Calculated properties

Crystal & Space group & Case & Functional & Remark & Log10 of the solubility in F atoms per host atom (100 °C) & Log10 of the solubility in F atoms per host atom (400 °C) & Log10 of the solubility in F atoms per host atom (800 °C) \\
\hline
cubic niobium metal & Im-3m, cubic & F–vacancy complex, equilibrated vacancies, P_F2 = 1 bar, provided no compound phase forms & r2SCAN & not checked against measurements; beyond the dilute limit, so only a formal value & 11.7 & 5.1 & 2.1 \\
hexagonal molybdenum phosphide & P-6m2, hexagonal & interstitial F atom, in equilibrium with F2 at 1 bar, compound phases excluded & r2SCAN & not checked against measurements & -13.3 & -9.5 & -7.7 \\